First-principles data

Task: estimate the r2SCAN+rVV10 result for LiBeBr3 [P42/mnm].
Answer: net magnetization 0.00 μB/atom

Q: What does r2SCAN meta-GGA give for tetragonal H3Li3Pt2 [I4/mmm, No. 139]?
A: The net magnetization is 0.00 μB/atom.

Q: What does r2SCAN meta-GGA give for tetragonal Lu3S4 [I4/mmm, No. 139]?
A: The net magnetization is 0.00 μB/atom.

Task: estimate the r2SCAN meta-GGA result for trigonal ordered CaIn1.5Al0.5 [P3m1, No. 156].
Answer: net magnetization 0.00 μB/atom